Simulation summary

## wurtzite aluminum nitride (space group P63mc, #186), vacancy–beryllium complex (V_Al–Be_Al), charge -1, spin 3/2, about Cs symmetry, nucleus: N with 1 Be at 1.76 Å and 2 Al at 1.87 Å, with the most spin
DD-PBE0 on HSE06 geometries results
remark: a state with opposed spins is lower; the ground state is unsure
isotropic ¹⁴N hyperfine coupling a: 8.17 MHz
axial ¹⁴N hyperfine coupling b (A∥ = a + 2b): 11.9 MHz
quadrupole coupling eQVzz/h of ¹⁴N: 5.28 MHz
net spin on the atom (in its Voronoi cell): 0.787 electrons

## wurtzite gallium nitride, interstitial silver atom (Ag_i), charge +2, spin 1/2, about Cs symmetry, nucleus: N with 3 Ga at 1.90 to 2.01 Å and 1 Ag at 2.07 Å, with the most spin
r²SCAN on HSE06 geometries results
remark: in a test radical the isotropic part was over 25% off the all-electron value
isotropic ¹⁴N hyperfine coupling a: 40.8 MHz
axial ¹⁴N hyperfine coupling b (A∥ = a + 2b): 27.2 MHz

## BN (space group F-43m), C on N's site next to Si on B's site, charge +1, spin 1/2, about C3v symmetry, nucleus: N with 4 B at 1.56 Å, 4.24 Å from the atom with the most spin, mean of 3 alike
PBEsol on HSE06 geometries results
remark: probably depends on the cell's size
isotropic ¹⁴N hyperfine coupling a: 0.39 MHz
axial ¹⁴N hyperfine coupling b (A∥ = a + 2b): 0.96 MHz
quadrupole coupling eQVzz/h of ¹⁴N: 0.14 MHz
net spin on the atom (in its Voronoi cell): 0.015 electrons

## β-silicon nitride, interstitial iridium atom (Ir_i), charge +1, spin 1, about S6 symmetry, nucleus: N with 3 Si at 1.76 Å and 1 Ir at 2.46 Å, 2.46 Å from the atom with the most spin, mean of 6 alike
r²SCAN on HSE06 geometries results
remark: in a test radical the isotropic part was over 25% off the all-electron value
isotropic ¹⁴N hyperfine coupling a: 10.4 MHz
axial ¹⁴N hyperfine coupling b (A∥ = a + 2b): 2.10 MHz